Calculated properties

## 4H-silicon carbide (P6<sub>3</sub>mc), N<sub>i</sub>–S<sub>C</sub>, 4H polytype, charge 0, spin 1/2, on the hexagonal site of C, about C1 symmetry, nucleus: C with 4 Si at 1.84 to 1.90 Å, 1.88 Å from the atom with the most spin
r2SCAN on HSE06 geometries results
remark: this charge is never the stable one; in a test radical the isotropic part was over 25% off the all-electron value
¹³C Fermi contact term a: 64.3 MHz
b(¹³C) (where A∥ = a + 2b): 2.97 MHz

## carbon (Fd-3m), Sn<sub>C</sub>–Al<sub>C</sub>, charge 0, spin 1/2, about Cs symmetry, nucleus: C with 2 C at 1.45 Å, 1 Al at 1.76 Å and 1 Sn at 2.13 Å, with the most spin
PBEsol on HSE06 geometries results
¹³C Fermi contact term a: 97.5 MHz
b(¹³C) (where A∥ = a + 2b): 39.8 MHz
Voronoi atomic spin population ρ: 0.343 electrons

## beta-Ga2O3 (C2/m), C on O's site next to Mg on Ga's site, charge +2, spin 1/2, on the O site with 3 Ga at a mean 1.91 Å and the Ga site with 6 O at a mean 2.00 Å, about C1 symmetry, nucleus: C with 2 O at 1.37 to 1.40 Å and 1 Ga at 2.01 Å, part of the defect and with the most spin
DD-PBE0 on HSE06 geometries results
¹³C Fermi contact term a: 132 MHz
b(¹³C) (where A∥ = a + 2b): 70.2 MHz
Voronoi atomic spin population ρ: 0.657 electrons